Computed values

Q: What does r2SCAN+rVV10 give for a (01$\bar{1}$2)-oriented surface of ThB$_2$C (space group R$\bar{3}$m)?
A: The E$_{surf}$ is 1.95 J/m2.

Task: estimate the r2SCAN meta-GGA result for a (101) slab of PrAg₂Ge₂ (space group I4/mmm).
Answer: E$_{surf}$ 1.15 J/m2